Within PBE0-D3(BJ)//ωB97X-D3(BJ), the gas-phase dissociative ionization e⁻ + AlCl2(hfac) → AlCl2 + hfac⁺ (rearranged) + 2 e⁻ (hfac: hexafluoroacetylacetonato) (remark: not checked against measurements) is found to have an E_th (thermochemical, 0 K) of 15.80 eV.

Me3Al on the unpassivated Cu(111) surface (non-dissociative adsorption, θ = 1.14 nm⁻²) was studied in r2SCAN+rVV10 (remark: this method missed its lab check), where its adsorption energy referenced to half a gas-phase Al2Me6 dimer equals -0.54 eV.

The reaction Si-N + HF → Si-F + H-N of one molecule with one Si-N bond in hydrogenated amorphous silicon carbonitride (SiCN:H) with 21% H (modelled as Si46N32C26H28) (at one 1.81 Å bond picked for a low transition state, with the attacked Si bonded to 2 N and 2 C, and the leaving N to 3 Si at angles of 95° and 130° to the bond) was studied in PBE0-D3(BJ) on r2SCAN+rVV10 geometries (remark: not checked against measurements; the glass is a bond-switching model; this glass's gap and easiest reactions may be those of defects), where its energy of the molecular precursor state relative to the gas-phase molecule plus the empty glass equals -0.23 eV.

Within r2SCAN+rVV10, an O atom (in C13H17HfO; bonded to C and Hf; accepting 2 H bonds from O) of the adsorbed product of the step O-H* + Hf(MeCp)2Me(OMe) → O-Hf(MeCp)2(OMe)* + CH4 on (101) face of alpha-cristobalite SiO2 carrying 4.9 hydroxyls per square nanometre as single silanols (adsorbed at a surface density of 0.61 × 10¹⁴ per cm²) (remark: the product may have lower forms) is found to have a d_O-C of 1.42 Å, a d_O-Hf of 2.04 Å, a minimum H···A hydrogen-bond distance with this atom as acceptor A and O as donor of 1.88 Å and a Δz above the uppermost heavy atom of the adsorbate-free surface of 1.6 Å.

Within r2SCAN, interstitial H in amorphous InGaZnO4 (charge +1, as a hydroxyl whose O is bonded to Zn at 1.91 Å, Ga at 2.13 Å, In at 2.31 Å, with the next O 2.01 Å from H) (remark: a learned potential made the glass; this method's wavenumbers just missed their lab check) is found to have an O-H stretching vibration wavenumber without anharmonic correction of 3467 cm-1, a length of the O–H bond of 0.979 Å and a Bader atomic charge of H of 0.58 e.

an adlayer of RuCp on Al-terminated RuAl(100) (1.61 nm² cell) was studied in rev-vdW-DF2 (remark: not checked against measurements; a forced packing, past saturation), where its average formation energy per adsorbate with respect to solid Ru, CH4 gas and H2 gas, 5.0 adsorbates/nm² equals 5.79 eV.

the gas-phase reaction Zr(vinyl)Cl3 → ZrCl3 + vinyl was studied in a collision-limit estimate on CCSD(T)//PBE0-D3(BJ) (remark: not checked against measurements), where its log10 of an upper bound on the high-pressure rate constant in s⁻¹ at 200 °C equals -17.8, its log10 of an upper bound on the high-pressure rate constant in s⁻¹ at 300 °C equals -11.5 and its log10 of an upper bound on the high-pressure rate constant in s⁻¹ at 400 °C equals -7.1.

Within LDA on PBEsol geometries, Si lattice sites left vacant at random in Pd2Si (space group P-62m, no. 189) (5.8 defects per 100 lattice sites, i.e. 17% of the Si sublattice) (remark: many defects may have changed form on relaxing; a cell changed shape, which a film might not allow) is found to have a density of states at the Fermi level of 0.36 states/(eV atom).

Ta(NMe2)5 adsorbed on bare anatase TiO2(101) (non-dissociative adsorption, θ = 0.52 nm⁻²) was studied in r2SCAN+rVV10, where its E_def(surface) equals 0.98 eV, its adsorbate strain energy (distortion/interaction analysis) equals 2.12 eV, its interaction energy of the deformed adsorbate and surface equals -4.60 eV and its nonlocal correlation contribution to the adsorption energy (dispersion) equals -1.06 eV.

Within r2SCAN, the vacancy-O pair (VSi–OC) in 4H-SiC (hk pair with h on the C sublattice and k on the Si sublattice, net magnetic moment 2 μB when the charge is 0 and 1 μB when it is -1) (remark: this method missed its lab check) is found to have an E(0/-) - E_VBM of 1.62 eV and an E_CBM - E(0/-) of 0.99 eV.

Within harmonic transition-state theory on rev-vdW-DF2, the loss of one O atom from adsorbed MoOCl4 to the Mo(321) surface, leaving MoCl4* and O*, at an oxygen precoverage of 10.8 atoms per nm² (in-plane cell area 1.11 nm²) (remark: this method missed its lab check on clean surfaces' barriers; the layer rearranges into a higher form than its reference, and a lower one may exist; it may split as it lands; the barrier may be far too high, as the top wasn't joined to the reactant; no saddle, as the path falls straight to the products; may be too fast, as any rise to the separated fragments isn't counted) is found to have a log10 k_f(200 °C) in s⁻¹ of 6.3, a log10 k_f(300 °C) in s⁻¹ of 7.4 and a log10 k_f(400 °C) in s⁻¹ of 8.2.

Within r2SCAN with HSE06 band edges + a hydrogenic model with r2SCAN's band mass, a Be-for-Si substitution (BeSi) in zinc-blende GeSi (optimal growth conditions for doping, Be at 0 eV and Si at 0 eV on a chemical-potential scale where the pure elements are 0) (remark: not checked against measurements) is found to have a formation energy at the VBM for charge state 0 of 1.94 eV and a formation energy at the VBM for charge state -1 of 1.98 eV.